At the LDA level, MgMn2B2 (space group I4/mmm) shows a net magnetic moment μ of 0.2 μB/atom.
According to r²SCAN, Mn2FeCoNi2 (space group P3m1) has a net magnetic moment μ of 2.3 μB/atom.
According to WC, FePd4Au (space group Pmmm) (magnetic configuration: parallel) has a net magnetic moment μ of 0.7 μB/atom.
According to GGA-PBEsol, full-Heusler ZrCo2Ga (-1% (001) biaxial strain) has a net magnetic moment μ of 0.2 μB/atom.